Computed values

compound  space group  case  theory  result
CuScY  I4mm, No. 107  (1 1 0) surface plane, 11.7 Å thin film  r²SCAN  mean distance to the nearest neighbour 2.736 Å; distance between the film's outermost nuclei 9.585 Å; shortest distance between two atoms 2.614 Å
Sn2Cu  -  (001)-oriented slab, ~12 Å thick, outermost Sn replaced by In  GGA-PBEsol  mean distance to the nearest neighbour 2.683 Å; height between the outermost atoms 10.31 Å; distance from a replaced site to the nearest atom of the rest of the film 2.841 Å
Ag2TeCl6  R-3, No. 148  two-dimensional crystal, 1-layer  rev-vdW-DF2  mean distance to the nearest neighbour 2.619 Å; height between the outermost atoms 2.940 Å; lattice constant a 6.817 Å
Cr2ScTe4  C2/m, No. 12  (0 0 1) surface plane, 12.2 Å thin film  GGA-PBEsol  mean distance to the nearest neighbour 2.660 Å; distance between the film's outermost nuclei 11.74 Å; shortest distance between two atoms 2.561 Å